Calculated properties

| formula | system | functional | remark | result |
|---|---|---|---|---|
| O vacancy in the vicinity of the a-InGaZnO4/a-SiO2 interface | at a depth of 3.2 Å in amorphous SiO2 from interface 1, 2-fold coordinated by Si | DFT-r2SCAN | one site in one model; a metastable level in HSE06; the same calculation in HSE06 missed its lab check | +1/0 trap level above the valence band edge of amorphous InGaZnO4 0.30 eV |
| an O vacancy near the interface of amorphous Al2O3 on amorphous InGaZnO4 | 0.2 Å into the amorphous InGaZnO4 from interface 1, at a site bonded to 1 Al + 1 Ga + 1 Zn | TASK | one site in one model; the glass itself may hold the carrier; a lower structure may be missing; the same calculation in HSE06 missed its lab check | +2/0 trap level above the valence band edge of amorphous InGaZnO4 1.76 eV |